When a Zn atom (bonded to 4 O; 2.53 Å from the defect) at interstitial H (charge +1; as a hydroxyl; nearest metals Zn at 2.5 Å, Zn at 2.5 Å, Zn at 2.6 Å, Zn at 2.6 Å and Zn at 2.6 Å) in amorphous oxide of In and Zn in the atomic ratio 1:3 is calculated with LAK on r2SCAN geometries (remark: such values missed their lab check; a learned potential made the glass; includes a lasting rearrangement of the glass), the quadrupole coupling C_Q of ⁶⁷Zn is 9.3 MHz.